First-principles data

Q: What does HSE06 give for a Ga vacancy near the SiO$_2$/Al$_{0.25}$Ga$_{0.75}$N interface, polar faces (3.9 Å into Al$_{0.25}$Ga$_{0.75}$N from interface 2, N-polarity (000$\bar{1}$) face of Al$_{0.25}$Ga$_{0.75}$N touching SiO$_2$, 4 bonds to N) (remark: one site in one model; this method missed its lab check)?
A: The isotropic N-14 hyperfine coupling of the atom with the most spin (charge state 0) is 12.1 MHz.